First-principles data

We ran ωB97M-V/SMD//B3LYP-D4 on the third transition state in the aqueous cleavage of the Si-N bond of SiF3-NHCH3 (a cluster model of SiCN) by water (helped by H3PO4) (3 further explicit waters, etchant at 1 mol/L, associative path; at this point: Si-O forms) and found that its Wiberg bond index (WBI) for the Si-N bond to the departing group is 0.48, its IAO charge on the central Si atom is 1.99 e, its IAO partial charge of the leaving nitrogen atom is -0.63 e and its Wiberg index of the developing Si···O bond is 0.07.
When an In atom (bonded to 6 O at 2.06 to 2.29 Å) in non-crystalline In2O3 (quenched sample no. 6, free of defects) is calculated with r2SCAN with semicore states (remark: such values missed their lab check, which had only other elements; a learned potential made the glass), the C_Q(¹¹⁵In) is 161 MHz.